DFT results

Ta2CoNi [Pmmm], on the lattice of W2CoNi / r2SCAN / DOS within ~0.2 eV of EF 0.778 states/eV per atom / mean magnitude of the group velocity on the Fermi surface 4.588 10⁵ m/s / orientationally averaged unscreened plasma frequency 6.572 eV / ρ0λ averaged over transport directions 6.415 10⁻¹⁶ Ω m²
AgAlTi2 [P3m1] / PBE (remark: doubtful) / DOS within ~0.2 eV of EF 0.557 states/eV per atom
lithium zinc antimonide [P4/nmm] / LDA (VWN) / DOS within ~0.2 eV of EF 0.081 states/eV per atom
Nb3Sb [Pm-3n], -1.2% uniaxial deformation along [001] / PBE (remark: doubtful) / DOS within ~0.2 eV of EF 0.482 states/eV per atom
L12 LuAl3 [Pm-3m] / PBE / DOS within ~0.2 eV of EF 0.316 states/eV per atom / mean magnitude of the group velocity on the Fermi surface 7.881 10⁵ m/s
AgMgP [F-43m] / PBEsol / DOS within ~0.2 eV of EF 0.051 states/eV per atom / second-order elastic constant C11 82.99 GPa / second-order elastic constant C12 83.31 GPa / second-order elastic constant C44 31.94 GPa
rhombohedral Sb [R-3m], -2% biaxial strain in the (0001) plane / r2SCAN (remark: doubtful: the k-mesh, or the interpolation on it, may be too coarse) / DOS within ~0.2 eV of EF 0.129 states/eV per atom
CaC2-type lutetium dicarbide [I4/mmm] / r2SCAN / DOS within ~0.2 eV of EF 0.217 states/eV per atom / mean magnitude of the group velocity on the Fermi surface 10.63 10⁵ m/s / orientationally averaged unscreened plasma frequency 7.575 eV / basal-plane Drude plasma energy ħω_p 7.048 eV / ωp ∥ c 8.532 eV / ρ0λ averaged over transport directions 9.792 10⁻¹⁶ Ω m²